Ge3N4 (trigermanium tetranitride) [I-43d, cubic], neutral hydrogen interstitial, supercell size: 28 atoms, chemical potential limit: Ge-rich by optB88-vdW (remark: doubtful: it includes the strain energy of another functional's geometry) → E_form 1.50 eV
MgTaNbO6 [P42nm, tetragonal], neutral tantalum-on-niobium antisite, relative to the pure elements, supercell of 36 atoms by r2SCAN → E_form -0.68 eV
Mn2Pt3Ni3 [P4mm, tetragonal], neutral nickel-on-manganese antisite (next to 8 Ni and 4 Pt), relative to the pure elements, supercell of 32 atoms by PBEsol → E_form 0.87 eV
ScZr [P3m1, trigonal], neutral scandium monovacancy (site 2 of 5), supercell size: 40 atoms, chemical potential limit: Sc-rich by PBE → E_form 2.28 eV
Sn7Si [P-43m, cubic], neutral tin-on-silicon antisite, supercell size: 32 atoms, chemical potential limit: Sn-rich by SevenNet-0+D3(BJ) (machine-learned potential) → E_form 0.04 eV
WMoS2Te2 [P3m1, trigonal], neutral molybdenum monovacancy, relative to the pure elements, supercell of 24 atoms by PBE+D3(BJ) → E_form 4.07 eV
Mg2CdZnTe4 [Cm], neutral Te vacancy (next to 3 Mg and 1 Zn), 32-atom cell, from the pure elements by PET-OMat-S (machine-learned potential) → E_form 3.34 eV
NbC (niobium(IV) carbide) [I4/mmm, tetragonal], neutral carbon self-interstitial, Nb-rich chemical potentials, 32 atoms per supercell, biaxial ε_∥ = +1.6% in (001) by PET-OMAD-S (machine-learned potential) → E_form 4.93 eV
In4Ga2P3As3 [Cm, monoclinic], neutral gallium-on-indium antisite (site 3 of 4), relative to the pure elements, supercell of 36 atoms by PBEsol → E_form -0.32 eV
calcite calcium carbonate [R-3c, rhombohedral], neutral oxygen monovacancy, relative to the pure elements, supercell of 40 atoms by r2SCAN → E_form 5.01 eV
SiSn [F-43m, cubic], neutral tin monovacancy, supercell size: 32 atoms, chemical potential limit: Sn-rich by PBEsol (remark: doubtful) → E_form 3.50 eV
Ga2TeSe [P-6m2, hexagonal], neutral tellurium monovacancy, relative to the pure elements, supercell of 32 atoms by LDA (remark: doubtful: it includes the strain energy of another functional's geometry) → E_form 2.36 eV